DFT results

a (111)-oriented cubic AuSn2 surface (#225) (3.9 Å film) was studied in revPBE (remark: doubtful: it includes the strain energy of another functional's geometry), where its surface energy equals 0.25 J/m2.
Within PBEsol, the (11-20) surface of TaNbCN (R3m) (4.7 Å film) is found to have a surface energy of 3.13 J/m2.